crystal	space group	method	result
CoCuAl2	P4/mmm	PBEsol	ΔE_f -0.43 eV per atom
LaRu2GeSi	I4mm	PET-MAD-S 1.6 (machine-learned potential)	G_Hill 43.85 GPa; Hill-averaged Young's modulus 113.6 GPa; C11 178.2 GPa; C12 92.11 GPa; C13 69.77 GPa; C33 88.67 GPa